First-principles data

With DFT-PBEsol, we obtain for a neutral Sc vacancy in ScInGa2O6 (R3) (40-atom cell) a mean outward shift of the defect site's first shell of neighbours of 0.148 Å and a largest shift of a host atom of 0.209 Å.
Calculations on the (10-10) facet of In-Al compound InAl2 (P-3m1) (film 13.3 angstroms in thickness) with DFT-PBE yield a surface energy of 0.28 J/m2.
Calculations on the beta-KBiS2(11-20) surface (film 6.1 angstroms in thickness) with LAK yield an ionization energy of 4.38 eV.
Calculations on the (100) facet of Ca-Be-Ti-Pb compound CaBeTiPb2 (P4/nmm) (film 9.0 angstroms in thickness) with SevenNet-0 (machine-learned potential) yield a surface energy of 0.53 J/m2.
With rev-vdW-DF2, we obtain for the Hf-Mo compound HfMo (Cmmm) (remark: doubtful: it includes the strain energy of another functional's geometry) an energy of formation of 0.06 eV/atom.
With DFT-PBE, we obtain for the ordered Ta0.5Nb0.5As0.5P0.5(010) surface (Imm2) (film 3.4 angstroms in thickness) a density of states within about 0.2 eV of the Fermi level of 0.610 states/eV per atom.
Calculations on the (001) surface of RuO2 (P42/mnm) (7.7 Å film) with DFT-r2SCAN yield a mean distance to the nearest neighbour of 1.885 Å, a distance between the film's outermost nuclei of 6.058 Å and a shortest distance between two atoms of 1.833 Å.
Calculations on Ge substituting for Ga in a sheet of GaS (1 in 18) with DFT-PBE yield a calculated widest gap near the Fermi level of 1.776 eV and a calculated gap between filled and empty levels of 0.000 eV.